PET-OMat-S (machine-learned potential) gives Pt₂CuIn (I4/mmm, tetragonal) a bulk modulus B0 of 168 GPa.

DFT (PBEsol) predicts that TiRuAuPt (Pmmm, orthorhombic) has a bulk modulus B0 of 245 GPa.

HSE06 hybrid DFT predicts that MgRuIn (Pmmm, orthorhombic) has a bulk modulus B0 of 96 GPa.

DFT (PBEsol) gives ordered Sr₀.₅Ca₁.₅Mg₃Ga (R3m, rhombohedral) a bulk modulus B0 of 34 GPa.

DFT (PBEsol) gives MgRuGe₂O₆ (C2/m, monoclinic) a bulk modulus B0 of 105 GPa.

SevenNet-0 (machine-learned potential) gives Cr₃Co₆InGa₂ (Immm, orthorhombic) a bulk modulus B0 of 184 GPa.

DFT (PBEsol) gives TaVMoRh (F-43m, cubic) a bulk modulus B0 of 249 GPa.

HSE06+D3(BJ) predicts that SiGe3S6Se2 (P1) has a bulk modulus B0 of 18 GPa.

SevenNet-l3i5 (machine-learned potential) gives CdCoCu4O6 (Pmm2) (remark: not the ground state) a bulk modulus B0 of 69 GPa.

PET-MAD-S 1.6 (machine-learned potential) gives InWN₃ (P2₁/m, monoclinic) a bulk modulus B0 of 92 GPa.

SevenNet-l3i5 (machine-learned potential) predicts that Ba₄SbTe₂I (I4/mmm, tetragonal) has a bulk modulus B0 of 24 GPa.

HSE06+D3(BJ) gives Al₂SeSH₂ (P1, triclinic) (remark: doubtful: the cell isn't fully relaxed) a bulk modulus B0 of 19 GPa.

DFT (PBEsol) predicts that Nb₂CuSn (P4/mmm, tetragonal) has a bulk modulus B0 of 166 GPa.

MACE-MPA-0 (machine-learned potential) gives Ti₇VC₄ (R3m, rhombohedral) a bulk modulus B0 of 135 GPa.

DFT (PBEsol) gives GdAgGa₂Al (I-4m2, tetragonal) a bulk modulus B0 of 90 GPa.

PET-OMat-S (machine-learned potential) gives ZnSnS₂ (C2/m, monoclinic) a bulk modulus B0 of 45 GPa.

HSE06 hybrid DFT predicts that TaMoNb₄W₆ (I4/mmm, tetragonal) has a bulk modulus B0 of 263 GPa.

DFT (PBEsol) gives ordered Sn₀.₂₅Ge₀.₅Si₀.₂₅O₂ (C2/m, monoclinic) a bulk modulus B0 of 228 GPa.

rVV10 predicts that CdThBr6 (C2/m) has a bulk modulus B0 of 20 GPa.

PET-OMAD-S (machine-learned potential) gives HfNb₂Mo₅ (I4/mmm, tetragonal) a bulk modulus B0 of 202 GPa.

HSE12s predicts that MgSc₂SnN₄ (I-42m, tetragonal) has a bulk modulus B0 of 146 GPa.

MACE-MPA-0 (machine-learned potential) gives Sr₂NiAgSi₆ (Amm2, orthorhombic) a bulk modulus B0 of 78 GPa.

PET-OMat-S (machine-learned potential) gives ZrPdCu4 (F-43m) a bulk modulus B0 of 139 GPa.

rVV10 predicts that MnCoSe₂ (P-4m2, tetragonal) (remark: doubtful) has a bulk modulus B0 of 33 GPa.

HISS predicts that MnGaSi (I4/mmm, tetragonal) has a bulk modulus B0 of 165 GPa.

PET-OMat-S (machine-learned potential) predicts that TaNbN2 (P-6) has a bulk modulus B0 of 306 GPa.

r2SCAN meta-GGA predicts that PbSiS₄ (I-4, tetragonal) has a bulk modulus B0 of 18 GPa.

DFT-LDA gives Ca3GeS4 (Pmm2) a bulk modulus B0 of 65 GPa.

DFT (PBEsol) predicts that Li₂ZnSnSeTe₃ (Cm, monoclinic) has a bulk modulus B0 of 31 GPa.

HSE06 hybrid DFT gives TaMnRh2 (P4/mmm) (remark: doubtful: it relaxed to a cell whose proportions differ from the given one's by over 8%) a bulk modulus B0 of 219 GPa.

PET-OMat-S (machine-learned potential) predicts that VWPt₆ (P-6m2, hexagonal) has a bulk modulus B0 of 258 GPa.

DFT (PBEsol) gives InAsO4 (Cmmm) a bulk modulus B0 of 183 GPa.